Calculated properties

Li4Sr4Sb3As [Pmc21] by DFT (r2SCAN) → volumetric mass density 4.27 g/cm^3, formation energy with respect to competing phases 9 meV per atom, atomisation energy per atom 3.15 eV/atom
CaO, nonmagnetic calculation by DFT (r2SCAN) → volumetric mass density 3.38 g/cm^3, atomisation energy per atom 5.68 eV/atom [measured: CaO (Fm-3m): density 3.32 g/cm³ (293 K, approximate), cohesive energy 5.43 eV per atom]
Sr2GeO4 [I4/mmm] by DFT (r2SCAN) → volumetric mass density 5.70 g/cm^3, formation energy with respect to competing phases 75 meV per atom, atomisation energy per atom 5.36 eV/atom
MgGa₂Sb₂Te [Imm2, no. 44] by r2SCAN+rVV10 → volumetric mass density 4.89 g/cm^3, formation energy with respect to competing phases 96 meV per atom, atomisation energy per atom 3.05 eV/atom
Ho3ScBe4Si4 [P-3m1] by DFT (r2SCAN) → volumetric mass density 5.73 g/cm^3, formation energy with respect to competing phases 2 meV per atom, density of states at the Fermi level 0.41 per eV per atom
MgZrSb₂ [R-3m, no. 166] by r2SCAN+rVV10 → volumetric mass density 5.84 g/cm^3, formation energy with respect to competing phases 111 meV per atom, atomisation energy per atom 3.87 eV/atom, density of states at the Fermi level 0.27 per eV per atom
Sr(IO₃)₂ [Pa-3, no. 205] by DFT (r2SCAN) → volumetric mass density 3.73 g/cm^3, formation energy with respect to competing phases 67 meV per atom, atomisation energy per atom 3.44 eV/atom [measured: Sr(IO3)2 (triclinic, P-1): density 5.05 g/cm³ (single crystal)]
HfV₂C₂ [R-3m, no. 166] by DFT (r2SCAN) → volumetric mass density 8.73 g/cm^3, formation energy with respect to competing phases 132 meV per atom, atomisation energy per atom 6.83 eV/atom, density of states at the Fermi level 0.35 per eV per atom
LaVO₄ [I4₁/a, no. 88] by DFT (r2SCAN) → volumetric mass density 5.22 g/cm^3, formation energy with respect to competing phases 18 meV per atom, atomisation energy per atom 6.60 eV/atom
CoSn-type PtTl by DFT (r2SCAN) → volumetric mass density 15.16 g/cm^3, formation energy with respect to competing phases 24 meV per atom, atomisation energy per atom 4.05 eV/atom, density of states at the Fermi level 0.27 per eV per atom
BiO(AsO₄) [C2/c, no. 15] by r2SCAN+rVV10 → volumetric mass density 5.95 g/cm^3, formation energy with respect to competing phases 226 meV per atom, atomisation energy per atom 3.91 eV/atom
CaNiSi2 [Cmcm] by r2SCAN+rVV10 → volumetric mass density 3.89 g/cm^3, formation energy with respect to competing phases -12 meV per atom, atomisation energy per atom 4.81 eV/atom, density of states at the Fermi level 0.39 per eV per atom